Simulation summary

clean anatase TiO₂(101) surface, ordered monolayer of the carboxylic acid C12H25NO2 (R-COOH → RCOO* + H*, R = 11-aminoundecyl, H* on a surface anion), Γ = 3.45 molecules nm⁻², 2/cell
functional: rev-vdW-DF2
remark: this kind of calculation missed its lab check; such tilts were far too large
mean tilt of the tails from the surface normal: 50.5 degrees

cassiterite (O₂Sn), complex of an Al-on-Sn substitution and a Sb-on-Sn substitution, charge +1, spin 1/2, about C1 symmetry, nucleus: Al with 6 O at 1.85 to 2.12 Å, part of the defect, 2.12 Å from the atom with the most spin
functional: r²SCAN on HSE06 geometries
quadrupole coupling eQVzz/h of ²⁷Al: -3.17 MHz
net spin on the atom (in its Voronoi cell): -0.008 electrons